Simulation summary

## WMoSeTe3 [P3m1], -2.4% biaxial strain in the (0001) plane
rev-vdW-DF2 results
lattice constant a: 3.394 Å
lattice constant c: 13.97 Å
density: 8.834 g/cm³
mean distance to the nearest neighbour: 2.661 Å
shortest distance from Te to its first shell of neighbours: 2.715 Å
longest distance from Te to its first shell of neighbours: 2.718 Å